First-principles data

We ran r2SCAN meta-GGA on huntite-type neodymium aluminium borate (remark: 4f moments left out) and found that its magnetization M is 0.00 μB per atom.
When LiFeAlSi (F-43m) (treated as non-magnetic) is calculated with r2SCAN meta-GGA, the volume is 11.4 Å3/atom.
We ran r2SCAN meta-GGA on KNb3Sb5 (P6/mmm) and found that its density is 5.80 g/cm³, its energy relative to competing phases is 64 meV per atom, its E_coh is 3.98 eV/atom and its electronic density of states at the Fermi level N(E_F) is 0.48 per eV per atom.
When MgAgBi (F-43m) is calculated with r2SCAN+rVV10, the magnetization M is 0.00 μB per atom.
We ran r2SCAN meta-GGA on Li15Ge4 (I-43d) and found that its solar absorptance of a flat surface is 58 %, its LSPR quality factor −ε′/ε″ (λ = 555 nm) is 0.00, its spectral reflectance at 555 nm is 44 %, its T_vis (daylight, 10 nm thick film) is 32 %, its reflectance difference between polarizations at 555 nm is 0 points and its second-largest principal plasma energy ħω_p as a fraction of the largest is 1.
When RbKPb2O3 (R32) is calculated with a calculation of effective masses (r2SCAN on HSE06's structure, without spin-orbit coupling), the r2SCAN-calculated average m_h* is 0.50 m₀, the DOS effective mass of electrons m_de is 0.79 m₀, the minimum directional electron effective mass is 0.49 m₀, the m*_e along the heaviest axis is 0.75 m₀, the splitting between the lowest and next conduction bands at the conduction band minimum is 0.35 eV and the hole density-of-states effective mass is 0.50 m₀.
When ScCl2F (Immm) is calculated with r2SCAN+rVV10, the volume is 21.5 Å3/atom.
We ran DFT (PBEsol) on Pd3CdPb2 (P6/mmm) and found that its phonon-limited electrical resistivity at room temperature in the lowest-resistivity direction is 12.75 uOhm cm, its resistivity anisotropy ρ_max/ρ_min is 5.11 and its ρ(300 K) for 8 nm × 8 nm wire is 18.5 uOhm cm.
When Cd2OBr2 (P3m1) is calculated with HSE06 hybrid DFT, the theoretical band-gap energy is 1.71 eV.
When CaSiH (Cmcm) is calculated with r2SCAN meta-GGA, the ρ_ph(300 K) along the best-conducting direction (r2SCAN) is 16.40 uOhm cm, the maximum-to-minimum directional resistivity ratio from the r²SCAN functional is 3.62, the phonon-limited electrical resistivity at 77 K from the Ziman formula is 4.66 uOhm cm, the temperature coefficient of the phonon-limited resistivity at room temperature in r2SCAN is 0.387 % per K, the electron transport lifetime τ_tr at room temperature (Drude model, r2SCAN) is 8.9 fs and the ħω_p (r²SCAN) is 4.21 eV.
We ran r2SCAN, for one domain at 0 K on BaH(BH4) (R3m) and found that its magnitude of the longitudinal piezoelectric coefficient d_33 along c is 78.7 pC/N.
We ran r2SCAN meta-GGA on SrSnBi2 (P4/mmm) and found that its volume is 31.2 Å3/atom.
When NaTlHPO3 (C2) is calculated with r2SCAN+rVV10, the density is 4.89 g/cm³, the energy relative to competing phases is 26 meV per atom and the E_coh is 4.28 eV/atom.
When Cu2ZnSiS4 (Pmn21) is calculated with DD-r2SCANH with spin-orbit coupling, the theoretical band-gap energy is 2.87 eV. As measured, Cu2ZnSiS4 (Pmn21) has a band gap of 3.04 eV (orthorhombic, wurtzite-derived).
When Na8S3 (R-3m) is calculated with DFT (PBEsol), the density is 1.63 g/cm³ and the electronic density of states at the Fermi level N(E_F) is 0.12 per eV per atom.
When thenardite (Na2SO4) (Fddd) is calculated with Boltzmann equation in r2SCAN, the average lattice thermal conductivity at room temperature from the Boltzmann transport equation with r2SCAN is 1.84 W/m·K.